Calculated properties

Calculations on the band of the bend of OH bonded to Zr (mixed with the torsion of OH bonded to Si; one mode per cell) at the reacting site after the step Zr-O-H* + HfCl4 → Zr-O-HfCl3* + HCl (earlier: ZrCl4 binds at O-H and loses Cl as HCl, then H2O replaces the grafted group's Cl with OH, releasing HCl (three times)) on SiO2(101) (α-cristobalite, 4.9 single silanols/nm²) (1.6 nm² surface cell) with r2SCAN+rVV10 (remark: the product may have lower forms) yield a relative weight of the specified vibration in the band of 59 %.